First-principles data

the gas-phase reaction Mo(thd)3 + NH3 → Mo(NH2)(thd)2 + Hthd (thd: 2,2,6,6-tetramethyl-3,5-heptanedionato) was studied in transition-state theory on PBE0-D3(BJ)//ωB97M-V (remark: not checked against measurements; a lower saddle may have been missed; the barrier from the reactants' complex may be much higher), where its log10 of the effective first-order rate constant in s⁻¹ for 100 Pa of coreactant at 200 °C equals -19.2, its log10 of the effective first-order rate constant in s⁻¹ for 100 Pa of coreactant at 300 °C equals -15.7 and its log10 of the effective first-order rate constant in s⁻¹ for 100 Pa of coreactant at 400 °C equals -13.3.